{"compound": "Ni2SbSc(10-10)", "space_group": "P6_3/mmc, No. 194", "system": "7.2 Å thick film", "method": "r2SCAN+rVV10", "specific surface energy [J/m2]": 2.07}
{"compound": "Al2Co3Mg(110)", "space_group": "P4/mmm, No. 123", "system": "4.0 Å thick film", "method": "HSE06", "net magnetization [μB/atom]": 0.83}
{"compound": "CoMn3", "system": "film with its surfaces parallel to the (0001) planes, approx. thickness 8 Å, Ru instead of the outermost Co", "method": "LDA", "DOS near EF (about ±0.2 eV) [states/eV per atom]": 1.056}
{"compound": "Pt3V", "space_group": "Pm-3m, No. 221", "system": "Nb on the Pt site (Nb_Pt), substitution level 1/24", "method": "PBEsol+DMFT", "largest persistent d-electron local moment in the paramagnet [μ_B]": 1.505, "largest equal-time local magnetic moment of any d shell [μ_B]": 2.291}
{"compound": "Au2HgY2Zn2", "space_group": "C2/m, No. 12", "method": "HSE12", "cell volume per atom [Å^3/atom]": 20.7}
{"compound": "AgMg2Sr(001)", "space_group": "Cmcm, No. 63", "system": "4.2 Å thick film", "method": "HSE06", "DOS near EF (about ±0.2 eV) [states/eV per atom]": 0.472}
{"compound": "Cr4Mo3(110)", "space_group": "I4/mmm, No. 139", "system": "6.3 Å thick film", "method": "LDA", "DOS near EF (about ±0.2 eV) [states/eV per atom]": 1.016}
{"compound": "CSi10Sn", "space_group": "Pm, No. 6", "system": "neutral vacancy on the Si sublattice (VSi) (site 1 of 10), 48-site supercell, all Δμ = 0 relative to the elemental phases", "method": "SCAN+rVV10", "remark": "doubtful: it includes the strain energy of another functional's geometry", "formation energy E_f [eV]": 3.11}
{"compound": "BrCl2Cs3(10-10)", "space_group": "P-3m1, No. 164", "system": "12.8 Å thick film", "method": "HISS", "valence band maximum below the vacuum level [eV]": 6.46}
{"compound": "NiAgZn4", "space_group": "C2/m", "system": "(100) surface, 8.6 Å film", "method": "HSE06", "remark": "doubtful: it includes the strain energy of another functional's geometry", "specific surface energy [J/m2]": 0.93}
{"compound": "Al4InGa3N8", "space_group": "Cm", "method": "PBEsol", "remark": "doubtful: it relaxed to a cell whose proportions differ from the given one's by over 8%", "alloy formation enthalpy from the P3m1 parent compounds AlGaN2 and AlInN2 [meV atom⁻¹]": 9.186}
{"compound": "Al8YZr3", "space_group": "R3m, No. 160", "system": "Nb on the Zr site (NbZr) (next to 12 Al and 4 Zr), substitution level 1/12", "method": "r2SCAN", "DOS near EF (about ±0.4 eV) [states/eV per atom]": 0.372}